rock-salt ScN in Fm-3m, #225, gallium on the scandium site, 1 of 16 replaced by PW91 -> calculated gap between filled and empty levels 0.147 eV
zinc-blende ZnO, (110) slab, 11.5 Å slab by HSE06@PBE -> calculated smallest direct gap 2.610 eV; vs observed: bulk ZnO (zinc blende, F-43m): band gap = 3.27 eV
Ga2InAu2 in P6_3/mmc, #194, (0001) slab, 19.7 Å slab by r2SCAN -> work function 4.2 eV
Al2CoPtRu2 in P4mm, #99, (110) slab, 8.2 Å slab by r2SCAN (remark: doubtful) -> work function 4.8 eV
Al3NiPtTi in Amm2, #38 by SevenNet-l3i5 (machine-learned potential) (remark: doubtful: it relaxed to a cell whose proportions differ from the given one's by over 8%; without LO-TO splitting) -> highest zone-center phonon frequency 363 cm-1
Ga3Zr in I4/mmm, #139, (100) slab, 9.7 Å slab by PBE -> work function 4.3 eV
NiCoRu in P2_1/m, #11, (010) slab, 3.8 Å slab by PBEsol -> net magnetic moment 0.7 μB/atom
PtSSe in P3m1, #156 by PBE+D3(BJ) -> density of states within about 0.4 eV of the Fermi level 0.197 states/eV per atom
In2SeS in P6_3mc, #186, atomically thin sheet, 2 ML by LDA (remark: doubtful) -> electron affinity 5.4 eV
Ni3Hf in P6_3/mmc, #194, (0001) slab, 6.4 Å slab by PBEsol (remark: doubtful: it includes the strain energy of another functional's geometry) -> surface energy 2.3 J/m2
CaCl2 in R-3m, #166, sulfur on the chlorine site, 1 of 32 replaced by r²SCAN+D3(BJ) (remark: doubtful: the run may have ended in a false, metastable or unconverged electronic or spin state) -> substitution energy 3.6 eV
InScY2N4 in R-3m, #166 by r²SCAN+SOC (remark: doubtful) -> hole mass (harmonic mean over directions) 0.436 m_e
CuCl in P4_2/ncm, #138, atomically thin sheet, 4 ML by PBE+D3(BJ) -> ionization energy 5.8 eV
KCaCO3F in P-6m2, (11-20) surface, 10.3 Å film by HSE06@PBE -> electron affinity 1.4 eV
Zn2Hg3SeTe4 in R3m, #160, (11-20) slab, 4.4 Å slab by PBEsol -> electron affinity 3.6 eV
GaAlIn2S6 in R3, #146, lead on the indium site (site 1 of 2), 1 of 6 replaced by SCAN (remark: doubtful: it includes the strain energy of another functional's geometry) -> substitution energy 1.7 eV